Calculated properties

Crystal & Space group & Method & Result \\
\hline
Ti2Mn3Al & P4/mmm & DFT-r2SCAN & orbital-resolved DOS at E_F for Ti 3d (eV⁻¹ per Ti atom) 0.86; orbital-resolved DOS at E_F for Mn 3d (eV⁻¹ per Mn atom) 0.65; orbital-resolved DOS at E_F for Al 3p (eV⁻¹ per Al atom) 0.31 \\
tetragonal Ca2RuRhGe2 & P-4m2 & DFT-r2SCAN & interband part of Im ε(ω) at a photon energy of 0.5 eV 3.4; interband part of Im ε(ω) at a photon energy of 0.75 eV 2.5; interband part of Im ε(ω) at a photon energy of 1 eV 22; interband part of Im ε(ω) at a photon energy of 1.25 eV 27; interband part of Im ε(ω) at a photon energy of 1.5 eV 20; interband part of Im ε(ω) at a photon energy of 2 eV 17 \\
rhombohedral Sc4Pd2CuAu & R-3m & DFT-r2SCAN & average interband ε₂ between 800 and 2500 nm 13 \\
defect chalcopyrite zinc indium selenide & - & r²SCAN+rVV10 & formation energy from the elements -0.7 eV per atom \\
Y3Al11 & Immm & DFT-r2SCAN & cell volume per atom 19 Å^3/atom \\
NaFeSe2 & C2/c & DFT-r2SCAN & iron 3d occupation number per atom 6.3; Fe 3d-band center vs. VBM (occupied states) -3.62 eV; selenium 4p occupation number per atom 4.9; Se 4p-band center vs. VBM (occupied states) -2.29 eV \\
monoclinic La2Ru2Si & C2/c & DFT-r2SCAN & EFG tensor eigenvalue V_zz for La -19.1 ×10²¹ V/m²; η_Q(La) 0.75; unsigned quadrupole coupling constant (QCC) of La 95.1 MHz; La NQR frequency ν_NQR (highest line) 19.2 MHz; EFG tensor eigenvalue V_zz for Ru 14.1 ×10²¹ V/m²; η_Q(Ru) 0.83 \\
tetragonal Pd12In3Al & P4/mmm & DFT-r2SCAN & cell volume per atom 16 Å^3/atom \\